Calculated properties

Within r2SCAN+rVV10, Ag2HgSiSe4 in Pc, monoclinic is found to have a magnetic moment of 0.00 μB per atom. Within DFT-r2SCAN, LiZnSbO4 in Imma is found to have a magnetic moment of 0.00 μB per atom. Within DFT-r2SCAN, SnSO4 in P21/m is found to have a magnetic moment of 0.00 μB per atom. Within DFT-r2SCAN, Pd6HgTe2 in I4mm is found to have a magnetic moment of 0.00 μB per atom. LaAgBi2 in P4/nmm, tetragonal was studied in r2SCAN+rVV10, where its magnetic moment equals 0.00 μB per atom. Within DFT-r2SCAN, CaAs9 in R-3m, rhombohedral is found to have a magnetic moment of 0.00 μB per atom. ZnAlSbSe in R3m was studied in DFT-HSE06, where its magnetic moment equals 0.00 μB per atom. Within r2SCAN+rVV10, SmOI in R-3m, rhombohedral (remark: 4f moments left out) is found to have a magnetic moment of 0.00 μB per atom. SrAc2O4 in I-42d, tetragonal was studied in DFT-r2SCAN, where its magnetic moment equals 0.00 μB per atom. Within DFT-PBEsol, BaHg2Tl2 in P4/nmm, tetragonal is found to have a magnetic moment of 0.00 μB per atom. Cs4Th3O8 in C2/m was studied in DFT-r2SCAN, where its magnetic moment equals 0.00 μB per atom. Within DFT-r2SCAN, NaReSiO6 in I-4, tetragonal is found to have a magnetic moment of 0.00 μB per atom.